Calculated properties

r2SCAN run on K2Ca2Ge2O7 in #162 finished: electron band mass = 0.46 m_e